Within PBEsol, polar Pca2₁ Hf₀.₅Zr₀.₅O₂ with cation-site fractions of 3.12% Ca and 3.12% W (stress-free, one quasi-random Hf15Zr15CaWO64 cell) (remark: not checked against measurements) is found to have an a lattice parameter of 5.247 Å, a b of 5.038 Å and a cell parameter c of 5.064 Å.
the reaction of H₂O₂ with Ti(OH)₃(NHTiF₃) in water to give TiF₃(OOH) and Ti(OH)₃(NH₂) (undissociated molecules at 1 mol/L in pure water, no explicit solvent) was studied in ωB97M-V/SMD//B3LYP-D4 (remark: checked against only a few measurements), where its G(products) − G(reactants) at 25 °C equals -83.3 kJ/mol and its reaction electronic energy equals -94.9 kJ/mol.
Within r2SCAN on HSE06 geometries, S on C's site next to interstitial H in C (Fd-3m) (charge 0, spin 1/2, about Cs symmetry, nucleus: C with 4 C at 1.52 to 1.60 Å, 2.77 Å from the atom with the most spin) (remark: in a test radical the isotropic part was over 25% off the all-electron value) is found to have a carbon-13 contact hyperfine coupling of 20.6 MHz and a dipolar ¹³C hyperfine coupling constant T (A∥ = a_iso + 2T) of 1.39 MHz.
Within binary-encounter-Bethe (BEB) theory on Hartree-Fock orbitals with an ωB97M-V threshold, gaseous InCl(OH) (name: chloro(hydroxo)indium) (remark: this method missed its lab check) is found to have a total electron ionization (EI) cross-section maximum of 8.74 Å².
the product complex for the gas-phase ligand-exchange reaction WH₂Cl₃ + AlH₃ → WH₃Cl₂ + AlH₂Cl (doublet) was studied in ωB97X-D3(BJ) (ωB97X-V for some structures) (remark: a structure keeps a stray imaginary mode), where its entropy minus the summed entropies of the isolated reactants, all at 1 bar and 298 K equals -156.5 J/(mol K).
oxygen ingress at the Co/Si-terminated (110) face of CoSi₂ (the most weakly bound atom of an adsorbed layer of 4.9 O atoms/nm² (4 per cell), with the others left on the surface, from its most stable site on the surface to that up to 2.15 Å deep) was studied in RPBE on rescaled rev-vdW-DF2 geometries (remark: not checked against measurements), where its overall barrier height excluding zero-point energy equals 3.01 eV.
The S-vacancy pair (S_N–V_N) in hexagonal GaN (charge +1, spin 1/2, about C1 symmetry, nucleus: N with 4 Ga at 1.93 to 1.95 Å, 1.93 Å from the atom with the most spin) was studied in HSE06, where its smallest-magnitude principal value of the ¹⁴N hyperfine tensor equals 21.6 MHz, its ¹⁴N principal hyperfine coupling constant (middle by magnitude) equals 21.7 MHz, its largest-magnitude principal value of the ¹⁴N hyperfine tensor equals 30.4 MHz and its core-polarization contribution to the ¹⁴N isotropic hyperfine coupling constant equals -2.56 MHz.
A surface Ti atom (bonded to H and 7 Si, and to C and Al of the adsorbate; 0.1 Å above the adsorbate-free surface's top heavy atom) beside reacted AlMeCl2 (inserted into a surface bond) on pristine C54 TiSi₂(001) (coverage 0.64 per nm²) was studied in PBEsol ΔSCF on r2SCAN+rVV10 geometries (remark: its lab check passed, but had no case like this; the thin slab distorts; the surface is metastable, as it has a lower form; its calibration, in a metal, may not carry over; other products may be lower), where its Ti 2p3/2 binding energy (referenced to the Fermi level, calibrated to one measured line) equals 453.86 eV.
Within r2SCAN, the O atom (of those within 4 Å) whose 1s level changes most at an O vacancy holding one H (charge +1) in amorphous In-Zn oxide (In:Zn = 1:1) (remark: such values missed their lab check; a learned potential made the glass; some sites aren't minima in HSE06; some sites include a lasting rearrangement of the glass) is found to have a mean magnitude of the ¹⁷O quadrupolar coupling constant C_Q over the 3 sites coordinated by 1 In and 3 Zn of 2.64 MHz.
Si-alloyed polar Pca2₁ Hf₀.₇₅Zr₀.₂₅O₂ with Si on 3.12% of cation sites (stress-free, one quasi-random Hf23Zr8SiO64 cell, single domain, axis 1 the long one and 3 along the polarization as counted from fluorite) was studied in r2SCAN+rVV10 (remark: not checked against measurements), where its elastic stiffness C11 equals 342 GPa, its elastic stiffness C22 equals 380 GPa, its elastic stiffness C33 equals 391 GPa, its elastic stiffness C23 equals 128 GPa, its elastic stiffness C13 equals 100 GPa and its elastic stiffness C12 equals 122 GPa.
Within transition-state theory on rev-vdW-DF2//r2SCAN+rVV10, the reaction O-H* + SnCl2 → O-SnCl* + HCl (first ligand exchange) on hydroxylated rutile SnO2(110), with 4.7 terminal OH and 4.7 bridging OH per nm² (1.29 nm² cell) (remark: r2SCAN+rVV10 missed its lab check on barriers; a lower path may exist; other bonds change too; sensitive to the slab's thickness; the products lie above the transition state) is found to have a log10 of the rate coefficient in s⁻¹ for crossing the barrier out of the adsorbed state at 100 °C of 1.5, a log10 of the rate coefficient in s⁻¹ for crossing the barrier out of the adsorbed state at 200 °C of 3.9, a log10 of the rate coefficient in s⁻¹ for crossing the barrier out of the adsorbed state at 300 °C of 5.4 and a log10 of the rate coefficient in s⁻¹ for crossing the barrier out of the adsorbed state at 400 °C of 6.6.
Within r2SCAN on r2SCAN+rVV10 geometries, an O atom (bonded to O, and to Si of the surface; O-O 1.51 Å, O-surface Si 1.76 Å) of intact adsorbed O2 on (100)-oriented Si₀.₅Ge₀.₅ in the 2×1 dimer reconstruction with one chemisorbed Cl at every dimer atom (coverage 0.82 per nm²) (remark: one random arrangement of the alloy; at best metastable, as a reacted form is lower; a bond of the surface opens) is found to have a ground-state Bader charge of O of -0.78 e.